At the rev-vdW-DF2 level, γ-Y2Si2O7(010) (5.4 Å thick film) shows an electron affinity of 2.87 eV. At the r2SCAN meta-GGA level, RuGe(110) in Pm-3m, #221 (12.7 Å thick film) shows a mean distance to the nearest neighbour of 2.554 Å, a distance between the film's outermost nuclei of 10.83 Å and a shortest distance between two atoms of 2.493 Å. At the SevenNet-0+D3(BJ) (machine-learned potential) level, In4GaAs2Sb3(010) in Cm, #8 (6.7 Å thick film) shows a surface energy of 0.54 J/m². At the DFT-LDA level, alpha-PbF2(001) in Pnma, #62 (3.8 Å thick film) (remark: doubtful: it includes the strain energy of another functional's geometry) shows a surface energy of 0.48 J/m².